Simulation summary

crystal; case; method; remark; result
GaAs(110) with Ga-OH and As-H surface groups, one on each top Ga and As atom; reaction O-H* + AlMe3 → O-AlMe2* + CH4 (first ligand exchange), surface supercell of 1.35 nm²; ωB97M-V//r2SCAN+rVV10; not checked against measurements; "pre-reaction adsorption energy, negative when bound -1.56 eV; reaction energy from separated reactants to separated products -2.67 eV; reaction energy from separated reactants to adsorbed products, before desorption -2.87 eV; energy needed to release the adsorbed product into the gas phase 0.20 eV"
hydroxylated m-HfO2(-111) with 2.3 terminal and 2.3 bridging OH per nm²; reaction O-H* + AlBr3 → O-AlBr2* + HBr (first ligand exchange), simulation cell of area 1.31 nm²; rev-vdW-DF2//r2SCAN+rVV10; "not checked against measurements; other bonds change too; that state lies past the path's highest saddle"; reactant E_ad (negative for exothermic adsorption) -2.91 eV
(100) surface of HfF4; ligand transfer F* + In(CH3)3 → CH3* + InF(CH3)2, which hands CH3 to a top Hf atom (originally bonded to 6 F), cell area 1.52 nm²; RPBE//r2SCAN+rVV10; not checked against measurements; "binding energy of the reactant on the surface before reaction (negative if bound) 0.47 eV; reaction energy from the separated reactants to the separated products 1.05 eV; reaction energy from the separated reactants to the adsorbed products, before desorption 0.47 eV; energy of the desorbed gaseous product relative to its adsorbed state 0.58 eV"
otherwise clean InAs(001)-β2(2×4); "reaction PH3(g) + Cl* → PH2* + HCl(g) (exchange with a surface group; the molecule's H atom bonds to the surface group's Cl atom, and the rest of the molecule stays on the surface) at a surface In atom at the trench's edge, a neighbouring As bears H, 2.96 nm² cell"; HSE06-D3(BJ)//r2SCAN+rVV10; not checked against measurements; "pre-reaction adsorption energy, negative when bound -0.97 eV; reaction energy from separated reactants to separated products 1.02 eV; reaction energy at the most stable site found, from separated reactants to separated products 0.58 eV; reaction energy from separated reactants to adsorbed products, before desorption 0.37 eV; energy needed to release the adsorbed product into the gas phase 0.65 eV"
clean c(4×4)β-reconstructed AlAs(001) surface; reaction AsH3(g) → AsH2* + H* (dissociative adsorption) at the two atoms of one dimer (bare As and bare As), middle dimer in the block, 1.28 nm² in-plane cell; HSE06-D3(BJ)//r2SCAN+rVV10; not checked against measurements; reactant E_ad (negative for exothermic adsorption) -0.43 eV
(101) face of α-cristobalite (SiO2) bearing 4.9 single silanols (≡Si–OH) per square nanometre; reaction O-H* + Ti(C5Me5)(OMe)3 → O-Ti(C5Me5)(OMe)2* + MeOH (first ligand exchange), simulation cell of area 1.63 nm²; HSE06-D3(BJ)//r2SCAN+rVV10 with a ωB97M-V cluster correction; not checked against measurements; "reactant E_ad (negative for exothermic adsorption) -1.33 eV; reaction energy from separated reactants to separated products -1.22 eV; reaction energy from isolated reactants to adsorbed products (before desorption) -1.71 eV; energy change on desorption of the product molecule (adsorbed → gas) 0.50 eV"
amorphous InGaZnO4 with 6.9 OH per nm²; reaction O-H* + Si2H6 → O-SiH3* + SiH4 (first ligand exchange), 1.16 nm² cell; r2SCAN+rVV10; "not checked against measurements; one patch of a glass that a learned potential made"; "reactant E_ad (negative for exothermic adsorption) -0.55 eV; reaction energy from separated reactants to separated products -1.10 eV; reaction energy from separated reactants to separated products at the most favorable site found -1.19 eV; reaction energy from isolated reactants to adsorbed products (before desorption) -1.48 eV; energy change on desorption of the product molecule (adsorbed → gas) 0.38 eV"
Si(110), with one H on each top Si atom; "etch step (*Si)Si(OH)3 + H2O2(g) → *Si(OH) + Si(OH)4(g) (H2O2 breaking the last Si-Si back bond; once the site has reacted with 2 H2O), 1.25 nm² cell"; rev-vdW-DF2//r2SCAN+rVV10; not checked against measurements; initial-state adsorption energy E_ad (negative for binding) -0.53 eV
clean InP(111)A-2×2; "reaction CBr4(g) → CBr3* + Br* (dissociative adsorption; CBr3 goes to the P atom and Br to the In atom) at two bonded surface atoms (bare In and bare P), 1.80 nm² cell"; rev-vdW-DF2//r2SCAN+rVV10; not checked against measurements; "pre-reaction adsorption energy, negative when bound -0.50 eV; overall reaction energy, from the separated reactants to the product -1.13 eV"
H-terminated Ge(100)-(2×1) (one H per dimer atom); etch step (*Ge)2(*GeH)Ge• + PF5(g) → (*Ge)2(*GeH)GeF + PF4(g) (the dangling bond taking F from PF5), in-plane cell area of 1.28 nm²; r2SCAN+rVV10; "not checked against measurements; a state is metallic, and so sensitive to the k-mesh"; initial-state adsorption energy E_ad (negative for binding) -0.46 eV
fluorinated wurtzite ZnO(10-10) with 11.9 F/nm²; ligand transfer F* + B(OCH3)3 → OCH3* + BF(OCH3)2, which hands OCH3 to a top Zn atom (originally bonded to 4 F and 1 O), cell area 1.34 nm²; r2SCAN+rVV10; "not checked against measurements; the surface is metastable, as it has a lower form"; "binding energy of the reactant on the surface before reaction (negative if bound) -1.55 eV; reaction energy from the separated reactants to the separated products -0.21 eV; reaction energy from the separated reactants to the adsorbed products, before desorption -0.71 eV; energy of the desorbed gaseous product relative to its adsorbed state 0.50 eV"
otherwise H-terminated GaN(0001); "reaction SiH2Cl2(g) + NH2* → NH(SiH2Cl)* + HCl(g) (exchange with a surface group; the molecule's Si atom gives one of its own H atoms to the leaving group, and takes the surface's) at a surface Ga atom, H on 3 of every 4 surface atoms, including a neighbouring Ga, 1.05 nm² slab cell"; HSE06-D3(BJ)//r2SCAN+rVV10; "not checked against measurements; the surface rearranged as it relaxed"; pre-reaction adsorption energy, negative when bound -0.84 eV
hydroxylated alpha-Al2O3 (0001) surface with 15.3 bridging OH groups per square nanometre; "reaction O-AlBr2* + H2O → O-AlBr(OH)* + HBr (co-reactant's ligand exchange; following O-H* + AlBr3 → O-AlBr2* + HBr; the grafted Al is bonded to one O and two OH of the surface), surface supercell of 1.37 nm²"; r2SCAN+rVV10; not checked against measurements; pre-reaction adsorption energy, negative when bound -0.84 eV
hydroxylated hexagonal La2O3(0001) surface with 10.0 OH/nm²; reaction O-H* + AlEt3 → O-AlEt2* + C2H6 (first ligand exchange), surface supercell of 1.20 nm²; ωB97M-V//r2SCAN+rVV10; not checked against measurements; "pre-reaction adsorption energy, negative when bound -2.46 eV; reaction energy from separated reactants to separated products -3.42 eV; reaction energy at the most stable site found, from separated reactants to separated products -3.50 eV; reaction energy from separated reactants to adsorbed products, before desorption -3.77 eV; energy needed to release the adsorbed product into the gas phase 0.35 eV"
(110) surface of ZnF2; ligand transfer F* + Zn(CH3)2 → CH3* + ZnF(CH3), which hands CH3 to a top Zn atom (originally bonded to 5 F), cell area 1.65 nm²; r2SCAN+rVV10; not checked against measurements; "binding energy of the reactant on the surface before reaction (negative if bound) -0.85 eV; reaction energy from the separated reactants to the separated products 1.15 eV; reaction energy from the separated reactants to the adsorbed products, before desorption -0.79 eV; energy of the desorbed gaseous product relative to its adsorbed state 1.94 eV; reaction energy with the surface in its lowest-energy configuration found, separated reactants to separated products 1.02 eV"
bare TiN(100); reaction SiH2I2 → SiH2I* + I* (dissociative adsorption), 1.16 nm² cell; RPBE//r2SCAN+rVV10; "not checked against measurements; its electronic state is in doubt"; "pre-reaction adsorption energy, negative when bound -1.09 eV; overall reaction energy, from the separated reactants to the product -0.95 eV"
hydroxylated m-ZrO2(-111) with 4.5 bridging OH groups per nm²; reaction O-H* + SiH2Cl2 → O-SiH2Cl* + HCl (first ligand exchange), surface supercell of 1.33 nm²; HSE06-D3(BJ)//r2SCAN+rVV10; not checked against measurements; "pre-reaction adsorption energy, negative when bound -2.18 eV; reaction energy from separated reactants to separated products -1.35 eV"
(10-10) surface of LaCl3; ligand transfer Cl* + HI → I* + HCl, which hands I to a top La atom (originally bonded to 8 Cl), cell area 1.96 nm²; RPBE//r2SCAN+rVV10; not checked against measurements; "binding energy of the reactant on the surface before reaction (negative if bound) 0.04 eV; reaction energy from the separated reactants to the separated products 0.31 eV; reaction energy from the separated reactants to the adsorbed products, before desorption 0.38 eV; energy of the desorbed gaseous product relative to its adsorbed state -0.07 eV; reaction energy with the surface in its lowest-energy configuration found, separated reactants to separated products 0.04 eV"
adsorbate-free W(110); etch step CF4(g) → CF2 (on 1 W) + 2 F (each on 1 W) (CF4 breaking its C-F bond), cell area 1.13 nm²; rev-vdW-DF2//r2SCAN+rVV10; not checked against measurements; "binding energy of the reactant on the surface before reaction (negative if bound) -0.13 eV; reaction energy ΔE_r from the isolated reactants to the product -2.58 eV"
β-ZrF4(100); "ligand transfer F* + AlCl(CH3)2 → CH3* + AlFCl(CH3), which hands CH3 to a top Zr atom (originally bonded to 6 F; already with 1 CH3 in place of as many F), 1.54 nm² cell"; ωB97M-V//r2SCAN+rVV10; not checked against measurements; "binding energy of the reactant on the surface before reaction (negative if bound) -1.73 eV; reaction energy from the separated reactants to the adsorbed products, before desorption -0.88 eV; reaction energy with the surface in its lowest-energy configuration found, separated reactants to separated products 0.58 eV"
hydroxylated β-Ga2O3(010), with 5.8 terminal OH and 5.8 bridging OH per nm²; reaction OH* + NH3 → NH2* + H2O (surface group's replacement), 1.37 nm² cell; ωB97M-V//r2SCAN+rVV10; not checked against measurements; "pre-reaction adsorption energy, negative when bound -1.14 eV; reaction energy from separated reactants to separated products 0.33 eV; reaction energy from separated reactants to adsorbed products, before desorption -0.23 eV; energy needed to release the adsorbed product into the gas phase 0.56 eV"
otherwise clean InN(11-20); "reaction NH3(g) + Cl* → NH2* + HCl(g) (exchange with a surface group; the molecule's H atom bonds to the surface group's Cl atom, and the rest of the molecule stays on the surface) at a surface In atom, a neighbouring N bears H, 1.40 nm² cell"; rev-vdW-DF2//r2SCAN+rVV10; "not checked against measurements; the reference surface relaxed to a lower form; the surface rearranged as it relaxed"; "pre-reaction adsorption energy, negative when bound -1.59 eV; reaction energy from separated reactants to separated products 1.19 eV"
Ge(001)-(2×1):H surface, apart from the reacting sites; "reaction AsH2C(CH3)3(g) → AsHC(CH3)3* + H* (dissociative adsorption; AsHC(CH3)3 goes to the Ge atom and H to the Sn atom) at the two atoms of one dimer (bare Ge and bare Sn), surface supercell of 2.56 nm²"; rev-vdW-DF2//r2SCAN+rVV10; not checked against measurements; "pre-reaction adsorption energy, negative when bound -1.08 eV; overall reaction energy, from the separated reactants to the product -1.24 eV"
GaP(001)-(2×2):H; "reaction GaCl3(g) + H* → GaCl2* + HCl(g) (exchange with a surface group; the molecule's Cl atom bonds to the surface group's H atom, and the rest of the molecule stays on the surface) at a surface P atom, dimers each with one H adsorbed, cell 1.18 nm²"; RPBE//r2SCAN+rVV10; not checked against measurements; "reactant E_ad (negative for exothermic adsorption) -0.59 eV; reaction energy from separated reactants to separated products 0.70 eV; reaction energy from isolated reactants to adsorbed products (before desorption) 0.70 eV; energy change on desorption of the product molecule (adsorbed → gas) -0.01 eV"